Calculated properties

LaSc2O4 (Cmcm) | r2SCAN+rVV10 | density ρ: 5.50 g cm⁻³ | E_hull (compound itself excluded from the hull): 61 meV atom⁻¹ | cohesive energy of the solid: 7.09 eV per atom | total DOS at the Fermi energy: 0.20 per eV per atom
tetragonal Fe2B (I4/mcm) | r²SCAN | density ρ: 7.41 g cm⁻³ | E_hull (compound itself excluded from the hull): -28 meV atom⁻¹ | cohesive energy of the solid: 5.42 eV per atom | total DOS at the Fermi energy: 0.51 per eV per atom; vs measured: density = 7.3 g/cm³ (tetragonal)
BaCrO4 (I4_1/a) | r2SCAN+rVV10 | density ρ: 4.56 g cm⁻³ | E_hull (compound itself excluded from the hull): 31 meV atom⁻¹ | cohesive energy of the solid: 5.47 eV per atom; vs measured: BaCrO4 (orthorhombic, Pnma): density = 4.49 g/cm³
Cu5Au4Al (P-1) | r²SCAN | density ρ: 13.24 g cm⁻³ | E_hull (compound itself excluded from the hull): 10 meV atom⁻¹ | cohesive energy of the solid: 3.78 eV per atom | total DOS at the Fermi energy: 0.29 per eV per atom
In2SiSe (I-42d) | r²SCAN | density ρ: 4.83 g cm⁻³ | E_hull (compound itself excluded from the hull): 74 meV atom⁻¹ | cohesive energy of the solid: 3.27 eV per atom
Cd3Nb(H2PO3)8·4H2O (P1) | r2SCAN+rVV10 | density ρ: 2.96 g cm⁻³ | E_hull (compound itself excluded from the hull): 52 meV atom⁻¹ | cohesive energy of the solid: 4.19 eV per atom
GdHg3 (P6_3/mmc) | r²SCAN | density ρ: 13.21 g cm⁻³ | E_hull (compound itself excluded from the hull): -33 meV atom⁻¹ | cohesive energy of the solid: 1.76 eV per atom | total DOS at the Fermi energy: 0.50 per eV per atom
BaMn3O6 (C2) | r²SCAN | density ρ: 5.44 g cm⁻³ | E_hull (compound itself excluded from the hull): 75 meV atom⁻¹ | cohesive energy of the solid: 5.16 eV per atom